{"formula": "amorphous HfO2 with 6.7×10¹⁴ OH/cm²", "case": "reaction [C8H17S]* + HfCp(NMe2)3 → NMe2* + [C8H17S]Hf(C5H5)(NMe2)2 (HfCp(NMe2)3 = (cyclopentadienyl)tris(dimethylamido)hafnium) at a full inhibitor layer of 1-octanethiol (bound by OctSH + OH* → C8H17S* + H2O; 4.2 per nm²), less one molecule per cell,, slab cell with a surface area of 1.19 nm²", "xc": "HSE06-D3(BJ)//r2SCAN+rVV10", "remark": "not checked against measurements; one patch of a glass that a learned potential made", "reaction energy to the adsorbed products, relative to the separated reactants [eV]": -0.47}
{"formula": "bare Cu(110) slab", "case": "reaction Ru(EtCp)2 → C14H17Ru* + H* (by C-H scission; Ru(EtCp)2 = bis(ethylcyclopentadienyl)ruthenium), slab cell with a surface area of 1.08 nm²", "xc": "r2SCAN+rVV10", "transition-state Bader charge of the reacting Cu atom [e]": 0.21, "transition-state Bader charge of the reacting C atom [e]": -0.29, "transition-state Bader charge of the reacting H atom [e]": -0.05}
{"formula": "amorphous SiO2 with 4.1×10¹⁴ OH/cm²", "case": "reaction O-H* + Ta(NtBu)(NMe2)3 → O-Ta(NtBu)(NMe2)2* + HNMe2 (Ta(NtBu)(NMe2)3 = (tert-butylimido)tris(dimethylamido)tantalum) at a full inhibitor layer of (dimethylamino)trimethylsilane (bound by SiMe3(NMe2) + H* → SiC3H9* + C2H7N; 2.8 per nm²), less one molecule per cell,, slab cell with a surface area of 1.45 nm²", "xc": "r2SCAN+rVV10", "remark": "includes a rearrangement of the surface; one patch of a glass that a learned potential made; the slab has a lower form", "transition-state Bader charge of the reacting O atom [e]": -1.53, "transition-state Bader charge of the reacting H atom [e]": 0.56, "transition-state Bader charge of the reacting Ta atom [e]": 2.48, "transition-state Bader charge of the reacting N atom [e]": -1.24}
{"formula": "bare W(110) slab", "case": "reaction HfCl4 → HfCl3* + Cl* at a full inhibitor layer of (tert-butyl)(dimethylamino)dimethylsilane (bound by SiMe2(tBu)(NMe2) → SiC8H20N* + ½ H2; 2.0 per nm²), less one molecule per cell,, slab cell with a surface area of 1.48 nm²", "xc": "r2SCAN+rVV10", "remark": "not checked against measurements", "ΔE‡ relative to the separated reactants [eV]": -2.98, "barrier height measured from the adsorbed state [eV]": 0.43, "transition-state energy difference between the inhibited and uninhibited surfaces (inhibited − uninhibited, each at its best site) [eV]": 0.04, "reaction energy to the adsorbed products, relative to the separated reactants [eV]": -3.08}
{"formula": "bare Ru(0001) slab", "case": "reaction [C4H9O3Si]H* + RuO4 → [C4H9O3Si]RuO3(OH)* at a full inhibitor layer of butyltrihydroxysilane (bound by Si(nBu)(OH)3 → SiC4H11O3* + ½ H2; 5.1 per nm²), less one molecule per cell,, A = 1.57 nm², P = 10 Pa", "xc": "transition-state theory on r2SCAN+rVV10", "remark": "not checked against measurements; from a constrained structure, not a true saddle; other bonds change too; the adsorbed precursor is ionized, so this holds only at about one per cell; the reference layer relaxed to a lower form; the top may be a constrained point on the way into the layer; with estimated vibrations", "log10 of the net rate per site in s⁻¹ at 150 °C, for this reaction in the absence of competing ones": 4.3, "log10 of the net rate per site in s⁻¹ at 250 °C, for this reaction in the absence of competing ones": 4.3, "log10 of the net rate per site in s⁻¹ at 350 °C, for this reaction in the absence of competing ones": 4.2}
{"formula": "bare TiN(100) surface", "case": "reaction TiI4 → TiI3* + I* at a full inhibitor layer of butanethiol (bound by BuSH → C4H9S* + ½ H2; 5.6 per nm²), less one molecule per cell,, A = 1.78 nm², P = 10 Pa", "xc": "transition-state theory on rev-vdW-DF2//r2SCAN+rVV10", "remark": "not checked against measurements; the inhibitors move aside, over an unknown barrier; the product can fall back, so it assumes a further step that takes 1 s; the reference layer relaxed to a lower form; with estimated vibrations", "log10 of the net rate per site in s⁻¹ at 250 °C, for this reaction in the absence of competing ones": -19.3, "log10 of the net rate per site in s⁻¹ at 400 °C, for this reaction in the absence of competing ones": -18.1, "log10 of the net rate per site in s⁻¹ at 550 °C, for this reaction in the absence of competing ones": -17.2}